r²SCAN molecular dynamics predicts that one impact of a neutral 50 eV Ar atom on clean Si0.5Ge0.5(100) with the p(2×2) buckled-dimer reconstruction (angle of incidence 55° (normal = 0°), 1.65 Å from Ge at the top and 1.99 Å from Ge 1.5 Å below the top, 0 K, depth below the topmost host atom, negative for positions above it) (remark: one trajectory, not a mean) has a kinetic energy of the target slab 121.2 fs into the simulation of 6.48 eV, a kinetic energy of the target slab 162.3 fs into the simulation of 4.94 eV and a kinetic energy of the target slab 540.3 fs into the simulation of 3.45 eV.
r²SCAN molecular dynamics predicts that one impact of a neutral 5 eV Cl atom on pristine (100) facet of TiN (normal incidence, aimed 0.1 Å from the highest Ti atom, along a line passing 0.10 Å from Ti 0.2 Å below the top and 0.10 Å from N 2.2 Å below the top, slab at 0 K, depths measured down from the host's highest atom, negative above it) (remark: the total energy wasn't well conserved; one trajectory, not a mean) has a kinetic energy of the target slab 76.1 fs into the simulation of 3.77 eV, a kinetic energy of the target slab 97.8 fs into the simulation of 3.45 eV, a kinetic energy of the target slab 170.7 fs into the simulation of 2.37 eV, a kinetic energy of the target slab 223.6 fs into the simulation of 2.26 eV, a kinetic energy of the target slab 292.1 fs into the simulation of 3.39 eV and a kinetic energy of the target slab 367.6 fs into the simulation of 2.38 eV.
r²SCAN molecular dynamics gives one impact of a neutral 35 eV Ar atom on (2×1)-reconstructed silicon (100) surface with one fluorine atom bonded to each dimer atom (at normal incidence, aiming point 0.1 Å from the highest-lying atom (F), impact line 0.11 Å from F 1.5 Å higher than the top and 0.60 Å from Si at the top, slab temperature 0 K, depths taken below the host's highest atom, negative above it) (remark: one trajectory, not a mean) a kinetic energy of the target slab 66.1 fs into the simulation of 19.46 eV, a kinetic energy of the target slab 105 fs into the simulation of 10.40 eV, a kinetic energy of the target slab 188.7 fs into the simulation of 10.10 eV, a kinetic energy of the target slab 272.4 fs into the simulation of 9.42 eV, a kinetic energy of the target slab 353.4 fs into the simulation of 8.31 eV and a kinetic energy of the target slab 437.4 fs into the simulation of 8.36 eV.
r²SCAN molecular dynamics gives one impact of a neutral 50 eV Ar atom on bare (110) face of Mo (incidence angle 55° from the surface normal, impact parameters 1.28 and 1.59 Å to two top-layer Mo atoms, slab at 0 K, depth measured from the topmost host atom, positive inward) (remark: one trajectory, not a mean) a kinetic energy of the target slab 26 fs into the simulation of 0.02 eV, a kinetic energy of the target slab 30.4 fs into the simulation of 0.42 eV, a kinetic energy of the target slab 33.3 fs into the simulation of 2.02 eV, a kinetic energy of the target slab 44.8 fs into the simulation of 5.91 eV, a kinetic energy of the target slab 63.6 fs into the simulation of 3.67 eV and a kinetic energy of the target slab 86.5 fs into the simulation of 3.18 eV.
r²SCAN molecular dynamics predicts that one impact of a neutral 25 eV Ar atom on (110) face of tungsten, initially clean, with 14.2 F per nm² added (normal incidence (θ = 0°), target point 0.1 Å from the highest W atom, passing 1.27 Å from F 1.6 Å above the top and 1.48 Å from F 1.6 Å above the top, slab held at 0 K, depth below the uppermost host atom (negative values above it)) (remark: one trajectory, not a mean) has a kinetic energy of the target slab 55 fs into the simulation of 13.29 eV, a kinetic energy of the target slab 74 fs into the simulation of 8.93 eV, a kinetic energy of the target slab 92.6 fs into the simulation of 7.36 eV, a kinetic energy of the target slab 113.1 fs into the simulation of 5.47 eV and a kinetic energy of the target slab 154.3 fs into the simulation of 3.22 eV.
r²SCAN molecular dynamics predicts that one impact of a neutral 25 eV H atom on monolayer of WS2 (incident along the normal, on a line that passes 0.49 Å from S at the top and 1.42 Å from W 1.6 Å below the top, slab at 0 K, depths below the host's highest atom, negative above it) (remark: the pseudopotentials make the closest collision's repulsion too low; one trajectory, not a mean) has a kinetic energy of the target slab 72.7 fs into the simulation of 5.85 eV and a kinetic energy of the target slab 565.3 fs into the simulation of 4.76 eV.
r²SCAN molecular dynamics gives one impact of a neutral 15 eV Ar atom on bare (0001) face of Ru (normal incidence, impact parameters 0.77 Å to top-layer Ru and 1.30 Å to Ru at depth 2.0 Å, slab at 0 K, depth measured from the topmost host atom, positive inward) (remark: one trajectory, not a mean) a kinetic energy of the target slab 1.3 fs into the simulation of 0.00 eV, a kinetic energy of the target slab 8.9 fs into the simulation of 0.00 eV, a kinetic energy of the target slab 16.6 fs into the simulation of 0.00 eV, a kinetic energy of the target slab 24.3 fs into the simulation of 0.01 eV, a kinetic energy of the target slab 35.2 fs into the simulation of 1.50 eV and a kinetic energy of the target slab 52.2 fs into the simulation of 4.70 eV.
r²SCAN molecular dynamics predicts that one impact of a neutral 35 eV Ar atom on rearranged form of amorphous Si3N4 with F and NH (incident along the normal, aimed at a point 0.1 Å from the highest Si atom, on a line that passes 0.69 Å from F 0.6 Å above the top and 0.10 Å from Si 0.8 Å below the top, slab at 0 K, depths below the host's highest atom, negative above it) (remark: the total energy wasn't well conserved; one trajectory, not a mean; a learned potential made the glass) has a kinetic energy of the target slab 1 fs into the simulation of 0.00 eV, a kinetic energy of the target slab 6 fs into the simulation of 0.00 eV, a kinetic energy of the target slab 11 fs into the simulation of 0.05 eV, a kinetic energy of the target slab 16.5 fs into the simulation of 2.77 eV, a kinetic energy of the target slab 17.7 fs into the simulation of 4.90 eV and a kinetic energy of the target slab 23.9 fs into the simulation of 17.56 eV.